DFT results

Tl3VO4 [Imm2] was studied in HSEsol, where its theoretical least direct gap equals 3.54 eV, its theoretical band gap with spin-orbit coupling equals 3.14 eV, its density equals 7.88 g/cm³ and its energy above competing phases equals 8 meV/atom.

Mg3ScN3 [P63/mmc] was studied in HSE06, where its theoretical least direct gap equals 3.49 eV.

Within r²SCAN, GaAl12 [P-1] is found to have a formation energy of 0.01 eV per atom.

LaAlB4 [Pbam] was studied in r²SCAN, where its shear modulus equals 136 GPa and its Young's modulus equals 319 GPa.

Mo7Si15O41(BO3)(PO4) [P1] was studied in r2SCAN+U (remark: the magnetic order is undecided), where its magnetic moment equals 0.14 μB per atom.

Within r2SCAN+rVV10, Mg3Rh2Cu2CdSb4 [Pm] is found to have a formation energy of -0.27 eV per atom.

MgV2O6 [C2/c] was studied in r²SCAN, where its density equals 3.04 g/cm³, its energy above competing phases equals -12 meV/atom and its cohesive energy equals 5.80 eV/atom.

A P_S center in Lu2TeSIBr [P21/m] was studied in r2SCAN+rVV10, against HSE06's band edges (remark: relaxed again to a c axis 11% shorter than its try's), where its defect's acceptor level, above the valence-band top equals 0.35 eV and its defect's deepest level, from the nearer band edge equals 0.35 eV.

The (010) surface of Li4TaN3 [Ibca] was studied in r²SCAN, where its adsorption energy of whole H2 in r2SCAN equals -0.14 eV.

The (001) surface of Ca3Lu2Ge5 [Pnma] was studied in r²SCAN, where its work function equals 3.41 eV.

Within r²SCAN, Nb2FeAl3 [R-3m] is found to have a magnetic moment of 0.43 μB per atom.

Within r2SCAN+rVV10, TlSrBiTeO6 [F-43m] is found to have a density of 8.05 g/cm³ and a cohesive energy of 4.24 eV/atom.

The (110) surface of BaSb2Te4 [Cmcm] was studied in r2SCAN+rVV10, where its surface energy equals 0.39 J/m².

Within r²SCAN, BiSc4Ti3NbO16 [P-1] is found to have a magnetic moment of 0.00 μB per atom.

Sc12Co2Ru2IrSn [Immm] was studied in r²SCAN, where its formation energy equals -0.48 eV per atom.

Within r2SCAN+rVV10, MgNiF6 [R-3] is found to have a volume of 10.7 Å³ per atom.

Pb4TiIr3O14 [R-3m] was studied in r²SCAN, where its bulk modulus equals 167 GPa.

LaTa3W3MoSe14 [P-6] was studied in r2SCAN+rVV10, where its theoretical band gap equals 1.02 eV.

Within r²SCAN, AgHg2InS4 [I-42m] is found to have a density of 6.17 g/cm³, an energy above competing phases of 18 meV/atom and a cohesive energy of 2.63 eV/atom.

Ba4Zn4Ge19 [I-43m] was studied in HSE06, where its theoretical band gap equals 0.57 eV.

Within the study of adsorption in HSE06 (starting from r2SCAN+rVV10's structures), the (10-10) surface of K5PS [P63/mmc] (remark: at this coverage) is found to have an adsorption energy of H by HSE06 of -0.25 eV.

Ta3C2 [R-3m] was studied in r²SCAN, where its magnetic moment equals 0.00 μB per atom.

Li2Zr4O3 [R-3m] was studied in r²SCAN, where its volume equals 13.5 Å³ per atom.

Interstitial He in Ti4P3 [I-43d] was studied in r²SCAN, where its binding energy of one added He atom equals -3.43 eV, its volume that one added He atom takes up equals 8.7 Å³ and its change of the cell's net moment with one He atom added equals 0.00 μB.

SmWN3 [Pna21] was studied in r²SCAN, where its volume equals 12.4 Å³ per atom.

ThV2Si2N [P4/mmm] was studied in r²SCAN, where its volume equals 14.9 Å³ per atom.

Within r2SCAN+U, AlMo31O48 [R3] is found to have a lead of parallel spins over the best other order of -210 meV per magnetic atom.

Within r²SCAN, Mo2GeCAs [P3m1] is found to have a magnetic moment of 0.00 μB per atom.

MgZnGaS3Cl [Pc] was studied in HSE06, where its theoretical band gap equals 2.65 eV.

CsSbSe2 [P-3m1] was studied in r²SCAN, where its formation energy equals -0.77 eV per atom.

PrPtSb [P63mc] was studied in r²SCAN, where its bulk modulus equals 96 GPa.

Within r²SCAN, a neutral O vacancy in LiBeVO4 [I-4] (O-rich) is found to have a formation energy of 5.77 eV.